First-principles data

A C atom (in C2H4O; bonded to H, O and C, and to O of the surface) of reacted MeCHO (turned into C2H5O2 (with OH from the slab, on Si)) on SiO2(101) (α-cristobalite, single SiOH: 4.9 nm⁻²) (at a coverage of 0.61/nm²) was studied in HSE06 ΔSCF on r2SCAN+rVV10 geometries (remark: not checked against measurements; other products may be lower), where its core-level C 1s binding-energy shift (relative to C bonded to H, O and C in gaseous MeCHO) equals -0.17 eV.
Within PBEsol ΔSCF on r2SCAN+rVV10 geometries, a C atom (bonded to 3 H and C; 1.6 Å above the adsorbate-free surface's top heavy atom) of intact adsorbed C2H6 on Ru(0001) with a quarter monolayer of atomic oxygen adsorbed at hcp hollows in a (2×2) arrangement (at a coverage of 0.99/nm²) (remark: not checked against measurements) is found to have a work-function-corrected C 1s BE shift (adsorbate-free surface Φ added) relative to C bonded to 3 H and C in gas-phase C2H6 of -1.43 eV.